Computed values

According to HSE06, intermetallic TaIrCuIn (space group No. 216) has a calculated energy band gap of 0.7 eV. At the HSE06 level, Cd3Pb5O8 (cadmium lead oxide) (space group No. 8) shows a calculated energy band gap of 2.4 eV. At the HSE12s level, FeCu2Zn (space group P4/mmm) shows a calculated energy band gap of 0.0 eV. According to WC, ZnCd3MgS3Se2 (space group No. 8) (Cm order with 42% unlike pairs) has a calculated energy band gap of 1.2 eV. At the r2SCAN level, GdAgOSe (space group P4/nmm) shows a calculated energy band gap of 1.5 eV. At the HISS level, SrBa3Au4 (space group P3m1) shows a calculated energy band gap of 0.0 eV. According to HSE06+D3(BJ), TiPtTe4 (titanium platinum telluride) (space group No. 164) has a calculated energy band gap of 0.0 eV. At the MS-PBEl level, VCu2Ge (vanadium copper germanide) (space group No. 139) (+1% uniaxial strain along [110]) shows a calculated energy band gap of 0.0 eV.